## monoclinic HfO2 (P21/c, monoclinic), defect pair of F substituting for O and the O vacancy, charge -2, spin 1/2, on the O site with 4 Hf at a mean 2.20 Å and the O site with 3 Hf at a mean 2.08 Å, about C1 symmetry, nucleus: F with 3 Hf at 2.11 to 2.25 Å, part of the defect, 3.77 Å from the atom with the most spin
DD-PBE0 on HSE06 geometries results
isotropic ¹⁹F hyperfine coupling constant: 3.53 MHz
anisotropic ¹⁹F hyperfine constant b (A∥ = a + 2b): -1.55 MHz
∫(ρ↑ − ρ↓) dV over the atom's Voronoi cell: 0.000 electrons

## gaseous RhF2Cl⁻, doublet, anion of: chlorodifluororhodium
ωB97X-D3(BJ) results
remark: a ground state's spin is unsure
Hirshfeld partial charge on rhodium: 0.27 e
Hirshfeld (stockholder) charge of each F atom: -0.42 e
Hirshfeld partial charge on chlorine: -0.42 e
Hirshfeld spin population on the Rh atom: 0.88
Hirshfeld spin population on each F atom: 0.06
Hirshfeld spin population on the Cl atom: -0.01

## amorphous InGaZnO4 of low density (5.24 g/cm³), O vacancy holding one H (charge 0; as H on metal; the missing O was bonded to 1 In, 1 Ga and 1 Zn; nearest metals Ga at 1.7 Å, Zn at 1.9 Å, Zn at 2.9 Å, In at 3.1 Å and In at 3.6 Å)
HSE06 on r2SCAN geometries results
remark: not checked against measurements; a learned potential made the glass; it may ionize in a larger cell
standard deviation of the complete electron paramagnetic resonance line shape from hyperfine coupling to indium, gallium and hydrogen nuclei: 524.7 mT
standard deviation of the complete electron paramagnetic resonance line shape from hyperfine coupling to all indium, gallium and hydrogen nuclei but the single largest contributor: 48.2 mT
spin participation number divided by the number of atoms in the cell (N ≈ 170): 0.032

## Ta at the (10-13)[1-210] symmetric tilt grain boundary in hcp Ru, substituting for Ru, 1.5 solute atoms per nm²
PBEsol + Landauer transport results
remark: the same calculation in r2SCAN missed its lab check on pure metals' clean boundaries; may not be converged
RA_doped − RA_clean: 0.063 fΩ m²
specific resistance: 0.383 fΩ m²
average reflection probability R: 40.2 %
area-normalised Landauer conductance, G/A: 1.049 ×10¹⁵ S/m²

## H2S/zb-ZnS(110) (one molecule per top-layer Zn, 1/3 dissociated into SH and H), band of the S-H stretch of SH bonded to Zn (mixed with the S-H stretch of SH2 bonded to Zn; the higher in wavenumber of 2 such; one mode per cell), 1.2 nm² surface cell
rev-vdW-DF2 results
⟨d⟩ of the stretching bonds: 1.359 Å

## isolated neutral He–As atom pair, lowest-energy electronic solution found, head-on encounter, energy as ECM
scalar-relativistic ωB97M-V results
remark: not checked against measurements
r_min at 1 eV: 1.997 Å
r_min at 3 eV: 1.436 Å
r_min at 10 eV: 1.068 Å
r_min at 30 eV: 0.828 Å
r_min at 100 eV: 0.590 Å
r_min at 300 eV: 0.3883 Å

## isolated neutral Se–Nb atom pair, lowest state found, classical two-body scattering using the repulsive portion of V(R), COM collision energy
scalar-relativistic CCSD(T) results
remark: not checked against measurements; less sure, as one determinant describes the pair poorly
momentum-transport cross section for collisions at 100 eV: 4.63 Å²
momentum-transport cross section for collisions at 300 eV: 2.87 Å²
momentum-transport cross section for collisions at 1000 eV: 1.51 Å²
momentum-transport cross section for collisions at 3000 eV: 0.810 Å²

## gas-phase reaction BH3(PMe3) → BH3 + PMe3
PBE0-D3(BJ) results
remark: this method missed its lab check
reaction enthalpy for bond cleavage at 298 K: 186.6 kJ/mol
ΔS_rxn at 298 K and 1 bar: 145 J/(mol K)